Computed values

We ran DFT (PBEsol) on YNiC (P42/mmc) and found that its fraction of the positive thermal expansion canceled by negative-Grüneisen modes at 300 K (PBEsol) is 2 %.
When Bi1 Br1 Li2 Se2 (P-3m1) is calculated with DFT (PBEsol), the fraction of the positive thermal expansion canceled by negative-Grüneisen modes at 300 K (PBEsol) is 0.0 % and the PBEsol adiabatic pressure derivative of temperature (∂T/∂p)_S at 300 K is 17.5 K/GPa.
We ran DFT (PBEsol) on CsAgCl2 (P4/nmm) and found that its fraction of the positive thermal expansion canceled by negative-Grüneisen modes at 300 K (PBEsol) is 0.0 % and its PBEsol adiabatic pressure derivative of temperature (∂T/∂p)_S at 300 K is 27.8 K/GPa.
When K2 P3 (Fmmm) is calculated with DFT (PBEsol), the fraction of the positive thermal expansion canceled by negative-Grüneisen modes at 300 K (PBEsol) is 1 % and the PBEsol adiabatic pressure derivative of temperature (∂T/∂p)_S at 300 K is 24.5 K/GPa.
We ran DFT (PBEsol) on Cs2NaRhF6 (Fm-3m) and found that its fraction of the positive thermal expansion canceled by negative-Grüneisen modes at 300 K (PBEsol) is 0.0 %.
We ran DFT (PBEsol) on O6 Rb2 Sr1 Te2 (R-3) and found that its fraction of the positive thermal expansion canceled by negative-Grüneisen modes at 300 K (PBEsol) is 0.0 %.